We ran rev-vdW-DF2 on Cu(acac)2 adsorbed on Al-terminated θ-CuAl2(001) precovered with 5.5 CH3 per nm² (1.83 nm² cell, acac: acetylacetonate) (remark: a bond is so stretched that an adsorbate may be little more than its pieces; the layer rearranges into a higher form than its reference, and a lower one may exist) and found that its Cu–O bond distance in the adsorbate is 1.96 Å.